{"compound": "Ga₂B₃N₃P₂", "space_group": "I4̄m2", "method": "PBEsol", "remark": "doubtful: it relaxed to a cell whose proportions differ from the given one's by over 8%", "mean atomic volume [Å^3/atom]": 10.0}
{"compound": "InGa₅Te₃Se₃", "space_group": "Cm", "system": "(001) plane strained biaxially by +1%, remaining dimensions unchanged", "method": "vdW-DF-cx", "calculated energy gap [eV]": 1.04}